Simulation summary

[RPBE ΔSCF on r2SCAN+rVV10 geometries] clean Mo(110), surface Mo atom (bonded to 10 Mo, and to 2 C and W of the adsorbate; level with the adsorbate-free surface's top heavy atom) beside the adsorbed product of the step W(CO)5* → W(CO)4* + CO* (earlier: W(CO)6 dissociates at its bond to CO), coverage 0.89 per nm² (remark: its lab check passed, but had no case like this; the product may have lower forms): BE(Mo 3d5/2) relative to the Fermi edge with single-line experimental calibration = 227.69 eV, Mo 3d5/2 binding energy shift relative to the substrate peak = -0.21 eV